DFT results

Calculations on a Ga atom (with a share of the trapped electrons; neighbours O at 1.86, 1.89 and 1.97 Å; nearest metal In at 2.77 Å; 1.41 Å from the defect) at an O vacancy holding one H (charge -1; as H on metal; the missing O was bonded to 1 In and 2 Ga; nearest metals Ga at 1.4 Å, In at 1.9 Å, Ga at 2.1 Å, In at 3.4 Å and Ga at 3.5 Å) in amorphous indium gallium zinc oxide with an atomic ratio of In:Ga:Zn = 1:4:1 with LAK ΔSCF on r2SCAN geometries (remark: not checked against measurements; a learned potential made the glass; metals trap two of the electrons, and in HSE06 such forms are almost never as stable as charge +1; without the cell's charged background, about 0.2 eV higher per unit of positive charge) yield a Ga 2p binding energy relative to the average for gallium in the defect-free film of -0.86 eV. Calculations on an In atom (neighbours O at 2.06, 2.19, 2.27 and 2.30 Å; nearest metal In at 3.19 Å; 2.27 Å from the defect) with the most spin in its sphere at an O vacancy (charge +1; the missing O was bonded to 1 In, 1 Ga and 1 Zn; nearest metals In at 2.3 Å, Zn at 2.3 Å, Ga at 2.6 Å, Zn at 3.2 Å and Zn at 3.4 Å) in amorphous InGaZnO4 of low density (5.53 g/cm³) with r²SCAN (remark: a learned potential made the glass; it may ionize in a larger cell) yield a s-projected atomic spin population (PAW sphere) of 0.165 electrons, a p spin population ρ_p inside the atom's PAW sphere of 0.080 electrons and a d spin density integrated over the atom's PAW sphere of -0.005 electrons. Calculations on a freestanding HfO2 membrane with (111) faces and 5 cation layers, derived from the polar oIII polymorph (Pca2_1) (polar axis c, 1×2 cell, with 3 × (OH⁻ added on the positive face and H⁺ added on the negative face) per 90 Å² cell) with r2SCAN+rVV10 (remark: the same calculation in HSE06 missed its lab check; sensitive to the arrangement of H; the k-mesh can miss a band edge) yield an ionization energy (IE) from the bulk VBM at the face with positive polarization charge of 6.64 eV and an ionization energy (IE) from the bulk VBM at the face with negative polarization charge of 5.79 eV. Calculations on a free pair of neutral ruthenium and indium atoms (lowest electronic state found, spin-unrestricted) with scalar-relativistic r2SCAN yield a ⟨S^2⟩ at 1.4 Å separation of 0.76, a ⟨S^2⟩ at 1.5 Å separation of 0.75, a ⟨S^2⟩ at 1.6 Å separation of 0.81, a ⟨S^2⟩ at 1.8 Å separation of 3.78, a ⟨S^2⟩ at 2 Å separation of 3.79 and a ⟨S^2⟩ at 2.2 Å separation of 3.80. Calculations on the reaction O2* → 2 O* on Ru(0001) precovered with 1.9 (EtCp) per nm² (1.59 nm² cell) with harmonic transition-state theory on r2SCAN+rVV10//rev-vdW-DF2 (remark: the same calculation in rev-vdW-DF2 missed its lab check on clean surfaces' barriers; no saddle, as the path falls straight to the products) yield a lg(k_rev/s⁻¹) at 300 °C, site-normalised, unit coverages of -18.1. Calculations on a surface Ni atom (bonded to H, 6 Al and 4 Ni, and to B of the adsorbate; 0.1 Å below the adsorbate-free surface's top heavy atom) beside reacted B2H6 (split into B2H5 (on Al and Ni) and H (on Ni)) on clean NiAl(110) surface (coverage 1.08 per nm²) with RPBE ΔSCF on r2SCAN+rVV10 geometries (remark: its lab check passed, but had no case like this; other products may be lower) yield a Ni 2p3/2 binding energy (referenced to the Fermi level, calibrated to one measured line) of 852.91 eV and a ΔE_B(Ni 2p3/2) relative to the substrate line of 0.03 eV. With LDA + Kubo-Greenwood on PBEsol geometries, we obtain for randomly placed Ge atoms on Si sites in TiSi2 (Fddd) (11.9 per 100 lattice sites, or 18% of the Si sites, atoms at rest, averaged over directions) (remark: not checked against measurements; over 15% unsure, as the sampled cells differ; the extrapolation to zero broadening is over 20% unsure; may be somewhat high, as the method gives the perfect crystal a resistivity too) a residual resistivity ρ_0 of 4.3 μΩ cm and a ratio of residual resistivity ρ_0 to defect content of 0.36 μΩ cm per % of sites. With r²SCAN, we obtain for the Li–B complex (Li_Al–B_Al) in AlN (in its lowest form at each charge) (remark: not checked against measurements) a relaxation volume ΔV_rel of the 0 charge state of -6.2 Å3, a slope of the defect formation energy versus biaxial strain in the (001) plane (tensile positive) for charge state 0 of 69 meV/%, a minimum ∂E_form/∂ε over orientations, uniaxial tension along [100] with lateral relaxation, charge state 0 of 9 meV/% and a strain sensitivity of the defect formation energy under [100] uniaxial tensile stress, signed maximum over orientations (q = 0) of 45 meV/%. With HSE06 on r2SCAN geometries, we obtain for brittle cleavage parallel to the (100) crystallographic plane of LiF (Fm-3m, No. 225) (cut between atomic planes 1.99 Å apart, with Li and F outermost on both sides) (remark: not checked against measurements) a relaxed cleavage energy (sum over both faces, 1×1 cell) of 0.635 J/m2. With LAK ΔSCF on r2SCAN geometries, we obtain for an In atom (neighbours O at 2.03, 2.11, 2.15 and 2.27 Å; H at 1.83 Å; nearest metal Ga at 3.04 Å; 1.83 Å from the defect) at interstitial H (charge -1; as H on metal; nearest metals In at 1.8 Å, In at 2.0 Å, Ga at 2.4 Å, In at 2.9 Å and In at 3.5 Å) in amorphous InGaO_x (In/Ga = 3/1) (remark: not checked against measurements; a learned potential made the glass; usually not the lowest form at this charge; includes a lasting rearrangement of the glass; without the cell's charged background, about 0.2 eV higher per unit of positive charge) an In 3d binding energy relative to the average for indium in the defect-free film of 0.10 eV. With optB88-vdW//rev-vdW-DF2, we obtain for the reaction Al(Cp)* → Al* + (Cp)* on Al-terminated γ-TiAl(110) (remark: this method puts whole depositions too far uphill) a reaction energy at infinite separation of the adsorbed species of 0.81 eV. Calculations on an unsupported 6-cation-layer ZrO2 (001) slab cleaved from the tetragonal P42/nmc phase (indexed on a 3.6 × 3.6 × 5.2 Å cell, with 2 HF taken up on each face per 26 Å² cell) with r2SCAN+rVV10 (remark: not checked against measurements; it may have no barrier to the lower form; only metastable) yield a mean cation–F bond length for 2-coordinate F at the surface of 2.15 Å, an average net atomic charge (Bader) of surface fluorine with 2 cation neighbors of -0.79 e, a mean cation–O bond length for 2-coordinate O at the surface of 1.98 Å, an average net atomic charge (Bader) of surface oxygen with 2 cation neighbors of -1.22 e, a ⟨M–OH⟩ bond length for surface OH shared by 2 metal centers of 2.14 Å and a Bader group charge averaged over surface OH species with 2-fold cation coordination of -0.65 e. Calculations on the Ir(111) slab with a single In-for-Ir substitution at 2.2 Å depth with rev-vdW-DF2 yield an In height above the topmost atoms of the clean surface of -2.12 Å, a shift of In from its lattice site of 0.06 Å, an In–Ir nearest-neighbour distance of 2.76 Å, an In Bader charge of 0.94 e and a max. host atom displacement of 0.12 Å. Calculations on a Cl atom (bonded to Si of the surface; one of 2 alike) of reacted Cl2 (split into 2 × Cl (on Si)) on OH/H-terminated Si(100)-(2×1) (one of each per dimer, all OH on the same side of the dimer row) (coverage 0.85 per nm²) with PBEsol ΔSCF on r2SCAN+rVV10 geometries (remark: not checked against measurements; other products may be lower) yield a ΔBE(Cl 2p3/2) vs. Cl bonded to Cl in Cl2(g) of -4.17 eV. Calculations on electron-impact ion-pair formation from gas-phase Ba(OH)2 yielding Ba(OH)⁺ and OH⁻ with B2GP-PLYP-D3(BJ)//ωB97X-D3(BJ) (remark: not checked against measurements) yield a reaction threshold energy from thermochemistry at 0 K of 7.23 eV. Calculations on the reaction [CH2O]* + Hf(NEtMe)4 → NEtMe* + [CH2O]Hf(NEtMe)3* (Hf(NEtMe)4 = tetrakis(ethylmethylamido)hafnium) at a full inhibitor layer of trimethoxy(propyl)silane (bound by Si(nPr)(OMe)3 → SiC5H13O2* + CH2O* + ½ H2; 2.0 per nm²) on clean W(110) surface (1.48 nm² cell) with r2SCAN+rVV10 (remark: other bonds change too) yield a q_Bader of the reacting W atom at the transition state of 0.58 e, a q_Bader of the reacting O atom at the transition state of -1.33 e, a q_Bader of the reacting Hf atom at the transition state of 2.45 e and a q_Bader of the reacting N atom at the transition state of -1.13 e.